Formula & Symmetry & System & Theory & Remark & Result \\
\hline
W3Se4STe & #1 & - & GFN1-xTB (tight binding) & doubtful: it relaxed to a cell whose proportions differ from the given one's by over 8% & hole mass (harmonic mean over directions) 0.515 m_e; highest zone-centre vibration of the computed cell 388.4 cm⁻¹; energy of mixing from W3S5Te and W3Se5Te in the Cm structure -11.09 meV/atom \\
Na2SrSnI6 & #146 & point defect Hg(Na) (site 2 of 2), 1 in 6 & r2SCAN meta-GGA & - & net spin moment of the cell 1 μB; largest spin moment on one atom 0.410 μB \\
(010)-oriented Y6C2PS3 surface & #12 & 11.3 Å film & r2SCAN meta-GGA & - & mean distance to the nearest neighbour 2.492 Å; distance between the film's outermost nuclei 9.729 Å; shortest distance between two atoms 2.327 Å \\
Sc4BiTe3 & #139 & point defect Pb(Bi), 1 in 4 & HSE06 hybrid DFT & - & density of states within about 0.4 eV of the Fermi level 0.512 states/eV per atom \\